First-principles data

| compound | symmetry | case | method | remark | result |
|---|---|---|---|---|---|
| CaNiCN | P4/nmm | O substituting for N, 1 in 8 | MS1 | doubtful: it includes the strain energy of another functional's geometry | substitution energy E_sub -2.11 eV |
| Cs2InCrI6(110) surface | Fm-3m, No. 225 | 12.5 Å film | r²SCAN | not the ground state | magnetization M 0.30 μB/atom |
| Ga2Se3 | C2/m | neutral Se interstitial, 30-atom cell, Ga-rich | LDA | doubtful: it includes the strain energy of another functional's geometry | ΔE_f 1.28 eV |
| Sc3S2(11-20) surface | R-3m, No. 166 | 7.1 Å film | HISS | - | density of states within about 0.2 eV of the Fermi energy 0.547 states/eV per atom |
| ordered Sr0.5Ca0.5O(110) surface | P4/mmm, No. 123 | 22.3 Å film | HSE | - | ionisation energy 4.47 eV |
| WIr2Ga | P4/mmm, No. 123 | - | HSE | - | density of states within about 0.2 eV of the Fermi energy 0.239 states/eV per atom; mean magnitude of the group velocity on the Fermi surface 8.799 10⁵ m/s |
| VSn2(0001) surface | P6_222, No. 180 | 7.3 Å film | GGA-PBEsol | - | density of states within about 0.2 eV of the Fermi energy 1.163 states/eV per atom; electron spin polarization in an energy window around E_F 38.26 %; maximum atom-resolved spin moment 2.159 μ_B |
| KGa | Pnma, No. 62 | - | GGA-PBEsol | - | volume per atom 35.2 Å³/atom |